When the gas-phase protolysis NiClF + HF → NiF2 + HCl is calculated with ωB97X-D3(BJ), the distance between the newly bonded Ni and F atoms in the first product is 1.71 Å, the MBO(Ni–F) for the new bond in the first product is 0.91, the Ni Hirshfeld charge (first product) is 0.57 e, the r_H–Cl (new bond in product 2) is 1.28 Å and the second-product Mayer bond order for the newly created H–Cl bond is 0.99.